Within r²SCAN+rVV10, the reaction Zn(C2H5)2(g) + NH2* → NH(ZnC2H5)* + C2H6(g) (exchange with a surface group; the two bonds swap partners) at a surface Al atom on otherwise clean AlN(10-10) (a neighbouring N bears H, 1.23 nm² cell) (remark: not checked against measurements) is found to have a ΔE_rxn (separated reactants → separated products) of -1.85 eV, a ΔE_rxn from separated reactants to products still adsorbed on the surface of -2.35 eV and a desorption energy of the gas-phase product of 0.51 eV.
Within PBEsol on r²SCAN geometries, the Sb_N defect in cubic TiN (space group Fm-3m, cubic) (chemical potentials bounded by the elemental phases or spontaneous vacancy formation, competing compounds not considered) (remark: not checked against measurements) is found to have a Sb impurity formation energy in the Ti-rich limit, referenced to bulk Sb of 8.12 eV and a Sb impurity formation energy in the N-rich limit, referenced to bulk Sb of 10.66 eV.
Within HSE06-D3(BJ)//r²SCAN+rVV10, the ligand transfer F* + SiHCl(CH3)2 → H* + SiFCl(CH3)2, which hands H to a top Hf atom (originally bonded to 5 F and 3 O) on HfO2(-111) (monoclinic, fluorinated surface, 18.3 F/nm²) (1.31 nm² surface cell) (remark: not checked against measurements; the product has a lower form; the starting site has a lower form; the surface is metastable, as it has a lower form) is found to have a ΔE_rxn (separated reactants → separated products) of 0.73 eV and a product desorption energy of 0.60 eV.
Within rev-vdW-DF2, Si3H8* dissociation into SiH3SiHSiH3* and H* on Si-terminated NiSi2(111) with 15.6 preadsorbed Ni atoms per nm² (surface cell area 1.15 nm²) (remark: not checked against measurements; an adsorbate has partly split; it may split as it lands; the surface itself rearranges; an adsorbed state may be short-lived) is found to have a surface reaction energy ΔE, each adsorbate in its own cell of 0.42 eV.
Within r²SCAN, O interstitial near the amorphous Al2O3/amorphous InGaZn4O7 interface (in a-InGaZn4O7, 6.7 Å from interface 1, bonded to 2 O when q = +2 and to 1 Ga + 1 In + 2 Zn when q = -2) (remark: one site in one model; one charge is only metastable; the glass itself may hold the carrier; the same calculation in HSE06 missed its lab check) is found to have a +2/+1 CTL referenced to the VBM of amorphous InGaZn4O7 of -0.16 eV and a +2/0 CTL referenced to the VBM of amorphous InGaZn4O7 of -0.04 eV.
Na_Mg–Ti_Mg in cubic MgO (space group Fm-3m, cubic) (global-minimum configuration found for each charge state) was studied in DD-r²SCAN (remark: the supercell may bias an open shell's anisotropy; not checked against measurements), where its lowest eigenvalue of the elastic dipole tensor in charge state 0 (positive for lattice expansion) equals 5.6 eV, its intermediate eigenvalue of the elastic dipole tensor in charge state 0 (positive for lattice expansion) equals 7.0 eV and its highest principal component of the elastic dipole tensor, P_max (charge state 0, positive for expansion of the host) equals 7.9 eV.
Within HSE06-D3(BJ)//r²SCAN+rVV10 with a CCSD(T) cluster correction, the etch step (*O)2SiF2 + HF(g) + NH3(g) → (*O)SiF3 + *OH + NH3(g) (HF breaking the Si-O back bond, with NH3 as the proton's relay; once the site has reacted with 1 HF) on α-SiO2 (cristobalite) (101) functionalized with 4.9 NH2 groups per nm² (1.63 nm² surface cell) (remark: not checked against measurements; the surface is metastable, as it has a lower form) is found to have a total binding energy of the two coadsorbed reactants relative to the free molecules and surface (negative if bound) of -1.07 eV.
Within r²SCAN on HSE06 geometries, a defect pair of substitutional Au and an interstitial vanadium atom in diamond cubic Si (space group Fd-3m, cubic) (charge +1, spin 1/2, about C2v symmetry, nucleus: Si with 4 Si at 2.34 to 2.36 Å, 4.81 Å from the atom with the most spin, mean of 2 alike) (remark: the ground state is unsure; may be spin-contaminated; the isotropic part lacks core polarization) is found to have an isotropic hyperfine interaction with the ²⁹Si nucleus of -26.9 MHz and a ²⁹Si anisotropic HFCC A_aniso (A∥ = A_iso + 2A_aniso) of -1.97 MHz.
gaseous ScCl2(OEt) (name: dichloro(ethoxo)scandium) was studied in G0W0@ωB97X-D3(BJ)//ωB97X-D3(BJ) (remark: not checked against measurements), where its ionization energy of occupied level 1, counted from the highest, degenerate levels grouped equals 11.0 eV, its ionization energy of occupied level 2, counted from the highest, degenerate levels grouped equals 11.4 eV, its ionization energy of occupied level 3, counted from the highest, degenerate levels grouped equals 11.6 eV, its ionization energy of occupied level 4, counted from the highest, degenerate levels grouped equals 11.7 eV, its ionization energy of occupied level 5, counted from the highest, degenerate levels grouped equals 12.3 eV and its ionization energy of occupied level 6, counted from the highest, degenerate levels grouped equals 12.6 eV.
Within r²SCAN, vacancy-assisted Pt migration in orthorhombic TiSi (space group Pnma, orthorhombic) (on the Ti site, paired with a V_Ti, axes b < c < a, rich limits from the pure elements or spontaneous vacancy formation, competing phases ignored) (remark: this method missed its lab check; diffusion in real samples may be far faster) is found to have a Ti-rich activation energy for diffusion via equilibrium vacancies of 6.16 eV and a Si-rich activation energy for diffusion via equilibrium vacancies of 4.55 eV.
The Li_C defect in cubic diamond (C) (total spin moment of 3 μB in the 0 charge state and 2 μB in the -1 charge state) was studied in HISS (remark: the spin is unsure; a lower electronic state was found; such values missed their lab check), where its spectral width of the emission at T = 0 K (e⁻ capture, initial q = 0) equals 0.28 eV and its PL band width W(0 K) for hole capture by the -1 state equals 0.17 eV.
Within r²SCAN+rVV10, polar orthorhombic (Pca21) HfO2 with Ba on 6.25% of the cation sites and Nb on 12.5% of the cation sites (stress-free, one Hf26Nb4Ba2O64 SQS, homogeneous ferroelectric reversal, oxygen shifting across the cation planes via the Pbcm phase) is found to have a mean anion displacement between the two polarization states, relative to the cations of 0.655 angstrom and an anion effective charge Z_eff averaged over its displacement of -2.07 e.
Zn on Ga's site next to a vacancy of N in wurtzite GaN (space group P63mc) (charge +1, spin 1/2, about Cs symmetry, nucleus: Ga with 3 N at 1.90 Å, with the most spin, mean of 2 alike) was studied in PBEsol on HSE06 geometries (remark: this charge is never the stable one), where its ⁶⁹Ga quadrupole coupling constant equals 74.2 MHz and its Voronoi spin population of the atom equals 0.170 electrons.
Interstitial P in GaAlSb2 (space group P-4m2) (an ordered alloy, in the growth that favours it most, with chemical potentials relative to the elements of -0.98 eV for P) was studied in r²SCAN+rVV10 with HSE06 band edges (remark: a lower state may be missing; not checked against measurements), where its formation energy E_f of the defect with charge +1 for a Fermi level at the top of the valence band equals 2.93 eV, its formation energy E_f of the defect with charge 0 for a Fermi level at the top of the valence band equals 3.33 eV, its formation energy E_f of the defect with charge -1 for a Fermi level at the top of the valence band equals 3.84 eV and its formation energy (EF = Eg/2) equals 3.30 eV.
a 5-layer stack of InSe in AbbA BccB CaaC BccB CaaC stacking (stacking sequence read from the bottom up, capital letters denote anions) was studied in r²SCAN+rVV10 (remark: not checked against measurements), where its E_CBM(Γ) − E_vac (top side) equals -4.579 eV, its layer-resolved CBM weight (layer 1, numbered bottom to top) equals 13 %, its layer-resolved CBM weight (layer 2, numbered bottom to top) equals 23 %, its layer-resolved CBM weight (layer 3, numbered bottom to top) equals 28 %, its layer-resolved CBM weight (layer 4, numbered bottom to top) equals 22 % and its layer-resolved CBM weight (layer 5, numbered bottom to top) equals 14 %.
Within HSE06 (relaxed in HSE06), interstitial H in amorphous In-Sn oxide (In:Sn = 9:1) (Fermi level at the conduction band minimum, against ½H2) (remark: a learned potential made the glass; not checked against measurements; some of its traps are shallow in r2SCAN, and may ionise in a larger cell) is found to have a standard deviation of the formation energy over sites, charge state -1 of 0.54 eV.
Within HSE06 on r²SCAN geometries, a Zn atom (bonded to 4 O at 1.97 to 2.09 Å) in a-GaZnO (Ga:Zn = 1:5) (pristine, quenched model 4) (remark: such values missed their lab check; a learned potential made the glass; the sign means little, as η is near 1) is found to have a nuclear quadrupole coupling constant C_Q of ⁶⁷Zn of -18.1 MHz.
Within DD-r²SCAN, B_Si–Si_N in β-Si3N4 (space group P6_3/m, hexagonal) (N sublattice position coordinated by 3 Si atoms, mean separation 1.73 Å, total spin magnetization 0 μB (charge state 0), 1 μB (charge state -1)) (remark: the same atoms are lower as another defect; one charge is never the lowest (negative U); from an extrapolated curve; such barriers missed their lab check, and real ones can be far lower) is found to have a classical e⁻ capture barrier (CCD curve crossing, q_initial = 0) of 0.12 eV.
A surface O atom (bonded to Ga, and to Ti of the adsorbate; 0.3 Å below the adsorbate-free surface's top heavy atom; one of 2 alike) beside the adsorbed product of the step O-H* + O-Ti(OiPr)3* → (O)2Ti(OiPr)2* + iPrOH (earlier: Ti(OiPr)4 binds at O-H and loses OiPr as iPrOH) on InGaZnO4 (amorphous, 6.9 surface OH per nm²) (coverage 0.86 × 10¹⁴ cm⁻²) was studied in PBEsol ΔSCF on r²SCAN+rVV10 geometries (remark: its lab check passed, but had no case like this; one small patch, and a learned potential made the glass; the surface is metastable, as it has a lower form; the product may have lower forms), where its binding energy Eb of the oxygen 1s level with respect to the vacuum level of the surface without adsorbates (calibrated to one measured line) equals 535.11 eV and its oxygen 1s core-electron binding energy shift (ΔCEBE) from the same level in the substrate equals 0.47 eV.
Within DD-PBE0 on r²SCAN geometries, an extra Rh atom in amorphous Ge2As3Se5 (charge +2, Fermi level at mid-gap, mean over cells' lowest sites) (remark: not checked against measurements; a learned potential made the glass; the guest binds to a flaw of the glass in some cells; charge or spin leaves the guest in some cells; the glass settled further in some cells) is found to have a solution energy relative to an isolated Rh atom of -4.39 eV.
Within r²SCAN+rVV10//rev-vdW-DF2, oxygen loss from adsorbed MoO2Br (MoO2Br* → MoOBr* + O*) on the Mo/Si-terminated (110) slab of tetragonal MoSi2 (remark: this method puts whole depositions too far uphill) is found to have a surface reaction energy ΔE, each adsorbate in its own cell of -0.40 eV.
an In vacancy near the interface of Al2O3 on cation-terminated In0.5Ga0.5As(001) (6.4 Å into the In0.5Ga0.5As from interface 2, the lower cation-terminated (001) face of In0.5Ga0.5As against Al2O3, at a site bonded to 4 As) was studied in HISS (remark: one site in one model; the defect moves or rebonds away from this site; the same calculation in HSE06 missed its lab check), where its defect transition level (+3/+1) above EV of In0.5Ga0.5As equals 0.38 eV and its defect transition level (+1/-2) above EV of In0.5Ga0.5As equals 0.58 eV.
Within RPBE//rev-vdW-DF2, the reaction Mo(CH2CHCH2)Cp(CO)2* → MoCp(CO)2* + CH2CHCH2* on Mo(321) precovered with 1.8 (Cp) per nm² (surface cell area 1.67 nm²) (remark: the barrier may be far too high, as the path may not begin at the reactant's lowest pose; DFT didn't follow the whole path) is found to have a saddle-point energy with respect to the gaseous reactant of -0.71 eV.
gaseous Ru(MeCp)H (name: hydrido(methylcyclopentadienyl)ruthenium) was studied in G0W0@ωB97X-D3(BJ)//ωB97X-D3(BJ) (remark: not checked against measurements), where its ionization energy of occupied level 19, counted from the highest, degenerate levels grouped equals 27.1 eV.
A Zn atom (bonded to 4 O; 2.88 Å from the defect) at an O vacancy holding two H (charge 0; as two H on metals; the missing O was bonded to 3 Ga; nearest metals Ga at 2.1 Å, Ga at 2.3 Å, Ga at 2.9 Å, Zn at 3.0 Å and Ga at 3.2 Å) in non-crystalline In–Ga–Zn oxide with [In]:[Ga]:[Zn] = 1:4:1 was studied in LAK on r²SCAN geometries (remark: such values missed their lab check; a learned potential made the glass; includes a lasting rearrangement of the glass), where its nuclear quadrupole coupling constant C_Q of ⁶⁷Zn equals 8.9 MHz.
the reaction CH3C(CH)O* + O* → CH3C(C)O* + OH* on Pt(111) was studied in RPBE//rev-vdW-DF2 (remark: a lower path, on which other bonds change too, may exist), where its Ea relative to separately adsorbed reactants equals 1.42 eV.
An O atom (bonded to 3 In and 1 Zn; 3.66 Å from the defect) at an O vacancy (charge +2; the missing O was bonded to 3 In and 1 Zn; nearest metals In at 2.0 Å, Zn at 2.3 Å, In at 2.4 Å, In at 2.7 Å and In at 3.5 Å) in a-InZnO (In:Zn = 1:3) was studied in LAK on r²SCAN geometries (remark: such values missed their lab check; a learned potential made the glass; includes a lasting rearrangement of the glass), where its C_Q(¹⁷O) equals -1.85 MHz.
one N2 molecule on free-standing monolayer 1H-MoS2 with a vacancy of one Mo and all its six S neighbours (at the transition state for passing through) was studied in r²SCAN+rVV10 (remark: the gas bonds to the opening on its way, and may stay there; the molecule can also react with the sheet; within the noise), where its ω_harm of the guest (frozen membrane, 4th highest mode) equals 90 cm⁻¹, its ω_harm of the guest (frozen membrane, 5th highest mode) equals 48 cm⁻¹ and its frozen-sheet imaginary wave number ν̃‡ along the reaction coordinate equals 68 cm⁻¹.
Within LAK on r²SCAN geometries, an In atom (bonded to 5 O; 3.66 Å from the defect) at an O vacancy (charge +2; the missing O was bonded to 3 In; nearest metals In at 2.0 Å, In at 2.5 Å, In at 3.4 Å, In at 3.5 Å and In at 3.7 Å) in amorphous In-Zn oxide (In:Zn = 2:1) (remark: such values missed their lab check, which had only other elements; a learned potential made the glass) is found to have an indium-115 quadrupolar coupling C_Q of -220 MHz.
an adsorbed Sn monomer at a type-B step (triangular microfacet) on Cu(111) was studied in r²SCAN+rVV10, where its distance to the closest Cu atom at the foot of the step equals 2.64 angstrom, its net Bader charge at the bottom of the step equals 0.28 e and its absolute Hirshfeld spin moment at the foot of the step equals 0.00 μB.
Within PBEsol on r²SCAN geometries, Mn migration by the vacancy mechanism in Ru2Al3 (space group I4/mmm) (on Ru's site, paired with a vacancy of Ru) (remark: not checked against measurements; an upper bound; activation energies built on it missed their lab check) is found to have an Em in the (001) plane of 3.24 eV, an upper bound on the migration barrier for three-dimensional diffusion of 6.13 eV and a highest saddle-point energy for solute jumps, relative to the most stable solute–vacancy pair of 2.52 eV.
Within TASK on r²SCAN+rVV10 geometries, the short-circuited Ag(110)/Pca2_1-Hf0.5Zr0.5O2(001)/Ag(110) heterostructure (8-cation-layer film, cation-ordered, fcc Ag electrodes strained to the film's lattice, monodomain, sharp interfaces, polarization referenced to the cubic fluorite phase) (remark: the same calculation in HSE06 missed its lab check; the electrode is strained by up to 6.8%; an electrode reconstructed) is found to have an electron barrier Φe at the interface with negative bound polarization charge of 3.07 eV, a conduction-band offset from the electrode Fermi level (P toward the interface) of 2.57 eV, a Schottky barrier for holes ΦBp (P away from the contact) of 2.30 eV and a Φp (P pointing toward the interface) of 2.80 eV.